Crystal; Symmetry; System; Method; Remark; Result
gallium arsenide; -; rhodium dopant on a gallium site, net spin 0 μB at charge +2 and 1 μB at charge +1; DD-r2SCAN; such barriers missed their lab check, and real ones can be far lower; "classical hole capture barrier at charge +1 from the configuration coordinate diagram 0.02 eV; non-radiative hole-capture barrier by Marcus theory, starting from charge state +1 0.02 eV"
ferroelectric orthorhombic hafnium oxide; -; complex of a nitrogen dopant on an oxygen site and a scandium dopant on a hafnium site, charge +1, at a 3-fold site of O, C1 symmetry, local vibrational mode: the only one, mainly a stretch of O-N; RPBE at r2SCAN's lattice; its lab check passed, but had no case like this; ν_harm 928 cm-1
a-In–Ga–Zn–O with cation ratio In:Ga:Zn = 2:1:3; -; O atom (bonded to 1 In and 2 Zn at 1.87 to 2.05 Å), defect-free, quenched sample 7; r2SCAN with semicore states; "such values missed their lab check; a learned potential made the glass"; oxygen-17 quadrupolar coupling C_Q 5.57 MHz
hydroxylated α-cristobalite SiO2(101) (single silanols, 4.9 OH/nm²); -; "band of the Si-O stretch of OH bonded to Si (mixed with the motion of the slab's own bonds; one mode per cell) at the reacting site before the step O-HfCl3* + MeOH → O-HfCl2(OMe)* + HCl (earlier: HfCl4 binds at O-H and loses Cl as HCl), 1.6 nm² cell"; DFT (PBEsol); "not checked against measurements; rough, from few k-points"; absolute IR intensity A per cell (E ∥ surface, both directions summed) 37 km/mol
one Ca atom on a substrate-free 1T-SnS2 single layer with an isolated S vacancy in the upper atomic plane of S; -; -; rev-vdW-DF2 on r2SCAN+rVV10 geometries; "not checked against measurements; a trap on the path costs more to leave; from below, a trap on the path costs more to leave"; "energy barrier for penetration through the sheet from above, measured from the landing site 0.96 eV; Eb(bottom→top) through the sheet, referenced to the landing site 1.48 eV"
alpha-alumina; R-3c, no. 167; complex of a carbon dopant on an aluminum site and a calcium dopant on an aluminum site, charge +1, spin 1/2, about C1 symmetry; HSE06 hybrid DFT; a lower, rearranged state exists; "total net spin on aluminum atoms 0.00 electrons; total net spin on carbon atoms 0.00 electrons; total net spin on calcium atoms 0.02 electrons; total net spin on oxygen atoms 0.99 electrons"
clean Pt(111) single-crystal surface; -; ordered monolayer of the thiol C10H5F17S (R-SH → RS* + ½ H2, R = 1H,1H,2H,2H-perfluorodecyl), 3.75 molecules per nm², 1 per cell; rev-vdW-DF2; "this kind of calculation missed its lab check; such tilts were far too large"; chain tilt angle from the surface normal 10 deg
gaseous SiF2(NiPr2); -; name: (diisopropylamido)difluorosilicon; G0W0@ωB97X-D3(BJ)//ωB97X-D3(BJ); not checked against measurements; "binding energy of occupied level 19 counted down from the HOMO, degenerate levels counted once 16.3 eV; binding energy of occupied level 20 counted down from the HOMO, degenerate levels counted once 16.3 eV; binding energy of occupied level 21 counted down from the HOMO, degenerate levels counted once 17.0 eV; binding energy of occupied level 22 counted down from the HOMO, degenerate levels counted once 17.1 eV; binding energy of occupied level 23 counted down from the HOMO, degenerate levels counted once 18.3 eV; binding energy of occupied level 24 counted down from the HOMO, degenerate levels counted once 19.4 eV"